monoclinic Li2Si2O5 [P2/c, No. 13] / DFT-r2SCAN / mean surface energy of the equilibrium shape: 0.61 J/m² / share of the equilibrium shape on its main form of face: 44 % / flatness of the equilibrium shape: 1.03 / elongation of the equilibrium shape: 3.02 / sphericity of the equilibrium shape: 0.75 / formation energy of a 5 nm particle: -2.761 eV per atom
rhombohedral Rb2BaSi2Te2O12 [R-3, No. 148] / r²SCAN+rVV10 / mean surface energy of the equilibrium shape: 0.45 J/m² / share of the equilibrium shape on its main form of face: 59 % / flatness of the equilibrium shape: 2.65 / elongation of the equilibrium shape: 1 / sphericity of the equilibrium shape: 0.75 / formation energy of a 5 nm particle: -2.068 eV per atom
Sr2ZnN2 [I4/mmm] / r²SCAN+rVV10 / mean surface energy of the equilibrium shape: 0.81 J/m² / share of the equilibrium shape on its main form of face: 55 % / flatness of the equilibrium shape: 1 / elongation of the equilibrium shape: 1.31 / sphericity of the equilibrium shape: 0.84 / formation energy of a 5 nm particle: -0.634 eV per atom
monoclinic Hf2Te [C2/m, No. 12] / DFT-r2SCAN / mean surface energy of the equilibrium shape: 0.52 J/m² / share of the equilibrium shape on its main form of face: 50 % / flatness of the equilibrium shape: 2.86 / elongation of the equilibrium shape: 1.44 / sphericity of the equilibrium shape: 0.67 / formation energy of a 5 nm particle: -0.402 eV per atom